DFT results

Calculations on B substituting for C in Zr3AlC2 MAX phase (P63/mmc) (1 in 16) with r2SCAN yield a substitutional energy of 1.4 eV. With MACE-MPA-0+D3(BJ) (machine-learned potential), we obtain for cubic SrTiO3 (Pm-3m) a polycrystalline longitudinal sound velocity of 8.082 km/s, a transverse sound velocity vt of the polycrystalline aggregate of 4.729 km/s and an elastic-constant Debye temperature TD of 681.5 K. Experimentally, it has a longitudinal speed of sound of 8.029 km/s (perovskite, cubic, 298 K, Hill average of single-crystal constants, ultrasonic pulse), a transverse speed of sound of 4.77 km/s (perovskite, isotropic aggregate value) and a Debye temperature of 433 K (oxygen-deficient, n-type). Calculations on the (110) surface of Co3Pt4Cu (P4/mmm) (5.7 Å film) with r2SCAN+rVV10 (remark: doubtful: it includes the strain energy of another functional's geometry) yield a surface energy γ of 2.5 J/m^2. With PBEsol, we obtain for Al at the Fe position (Al(Fe)) in Ba3Fe2O9Sn (P4/mmm) (site fraction 1/4) a mean density of states in a window of roughly ±0.4 eV centred on EF of 0.165 states/eV per atom, a spin polarization near EF of -15.00 %, a net spin magnetic moment per cell of 10.59 Bohr magnetons and a highest spin moment of any atom of 2.959 Bohr magnetons. With PBEsol+D3, we obtain for the (10-11) surface of hexagonal La2O3 (P-3m1) (11.8 Å film) (remark: doubtful: the pseudopotential, basis or grid may have caused an error) a calculated lowest direct band-gap energy E_dir of 1.896 eV. In the lab, La2O3 (C-form, Ia-3) shows an optical gap of 5.6 eV (film, onset of strong absorption, UV absorption edge). With SOGGA, we obtain for the Au3Cu2Zr3(10-10) surface (P-62m) (17.8 Å thick film) a work function φ of 4.5 eV. With HSE06, we obtain for the Au2InTh(110) surface (Fm-3m) (10.0 Å thick film) a work function φ of 4.0 eV. With PET-MAD-S 1.6+D3(BJ) (machine-learned potential), we obtain for Cl2FrK (R-3m) a volume per atom of 37 Å3/atom. Calculations on a neutral Ba vacancy in BaPt2As2 (I4/mmm) (30-atom cell) with PBEsol yield a mean density of states in a window of roughly ±0.4 eV centred on EF of 0.452 states/eV per atom. With HISS, we obtain for a neutral Zn vacancy in RhPt2Zn (Cmmm) (32-atom cell) a mean density of states in a window of roughly ±0.4 eV centred on EF of 0.543 states/eV per atom. With HSE06, we obtain for Sb at the Sn position (Sb(Sn)) (3-fold site) in Ge4SeSn2Te5 (P3m1) (site fraction 1/6) (remark: doubtful: it includes the strain energy of another functional's geometry) a substitutional energy of 1.3 eV. With r2SCAN, we obtain for Ga substituting for Al in AlB2P3 (Pmm2) (1 in 8) a substitutional energy of 0.2 eV. Calculations on the (101) surface of BaAg4Zn4 (I4/m) (8.1 Å film) with r2SCAN+SOC yield a calculated band gap of 0.0 eV. Calculations on AgCu5Sc4 (Amm2) with MACE-MPA-0 (machine-learned potential) yield an incompressibility of 88 GPa. With SevenNet-0 (machine-learned potential), we obtain for Te substituting for Se in Sc2CuSe (P21/m) (1 in 8) a substitutional energy of 1.0 eV. With PBEsol, we obtain for Nb at the Ga position (Nb(Ga)) in α-gallium(III) oxide (R-3c) (site fraction 1/16) a substitutional energy of 0.9 eV. With HSE06, we obtain for Cd2GeP4Si (I-4) a volume per atom of 22 Å3/atom. Calculations on MgAg2GeO4 (I-4) with r2SCAN yield a volume per atom of 14 Å3/atom. Calculations on a neutral Po-on-Sc antisite in ScPoBr (Pmmn) (24-atom cell) with revPBE0 (remark: doubtful) yield a net spin magnetic moment per cell of 1 Bohr magnetons. With HSE06, we obtain for a neutral Kr interstitial (Kr(i)) in CdCl6CsTl (P312) (cell size N_atoms = 27) a calculated largest energy gap near the Fermi level of 3.802 eV and a calculated HOMO-LUMO gap of 3.802 eV. With HSE06, we obtain for ordered InP0.8As0.2 (I-4) a calculated lowest direct band-gap energy E_dir of 1.172 eV. Calculations on the (010) surface of SrPd2Al (Pmmn) (3.4 Å film) with PBEsol yield a surface energy γ of 1.4 J/m^2. With mBEEF, we obtain for the B2Ba2CdO6(100) surface (C2/m) (4.2 Å thick film) (remark: doubtful: it includes the strain energy of another functional's geometry) a surface energy γ of 0.7 J/m^2. With PBEsol+DMFT, we obtain for Cr at the Al position (Cr(Al)) in beta-aluminium titanate (Cmcm) (25% Cr doping) a largest screened d-shell local moment in the paramagnetic phase of 2.876 Bohr magnetons and a largest instantaneous d-shell moment m_inst of 3.035 Bohr magnetons. With HSE06+D3(BJ), we obtain for CaSb2F12 (C2) (remark: doubtful: it includes the strain energy of another functional's geometry) a ΔEf of -2.7 eV/atom. Calculations on Fe3Ga3HfRh3Ti2 (Imm2) with r2SCAN yield a volume per atom of 13 Å3/atom. Calculations on Zr at the Zn position (Zr(Zn)) in zinc aluminate spinel (site fraction 1/8) with AM05 (remark: doubtful: it includes the strain energy of another functional's geometry) yield a substitutional energy of 2.0 eV. Calculations on Zr at the La position (Zr(La)) (next to 1 Ag and 2 Rh) in AgLa8Rh5 (I-4) (site fraction 1/16) with PET-OMAD-S (machine-learned potential) yield a substitutional energy of 0.4 eV. Calculations on the cadmium cyanamide(11-20) surface (R-3m) (12.3 Å thick film) with HSE06 yield an E_vac − E_VBM of 5.6 eV. Calculations on a neutral Ge-on-Sn antisite (next to 4 Ge) in SnSiGe2 (Amm2) (32-atom cell) with r2SCAN yield an average outward displacement of the defect's nearest neighbors of -0.122 Å and a maximum change in position of a host atom of 0.133 Å. Calculations on a nanosheet of 12H-cadmium(II) iodide (P-3m1) (number of layers: 1) with HSE06+BSE yield an Eb (lowest direct exciton) of 1.141 eV and a lowest bright exciton energy of 2.958 eV. With MS1, we obtain for Au4MgTi (P4/mmm) (remark: doubtful: it includes the strain energy of another functional's geometry) a ΔEf of -0.6 eV/atom.